Computed values

formula  case  functional  remark  nitrogen 1s ionisation energy referred to the adsorbate-free surface's vacuum level after calibration against a single measured line [eV]  N 1s binding energy shift relative to the substrate peak [eV]
amorphous Si3N4 (NH2: 4.3 nm⁻², NH: 4.3 nm⁻²)  surface N atom (bonded to 2 H and Si, and to Mg of the adsorbate; 0.8 Å below the adsorbate-free surface's top heavy atom; one of 2 alike) beside intact adsorbed MgCp2, coverage 0.86 per nm²  PBEsol ΔSCF on r2SCAN+rVV10 geometries  its lab check passed, but had no case like this; one small patch, and a learned potential made the glass; the surface is metastable, as it has a lower form; partly dissociated, with a bond stretched by over 18%  402.58  1.41